Formula; Space group; System; Method; Volume [Å³ per atom]
Ag2IrGa; P2/m; no spin; DFT-r2SCAN; 15.5
BiGaO3; Pmc21; -; DFT-r2SCAN; 13.0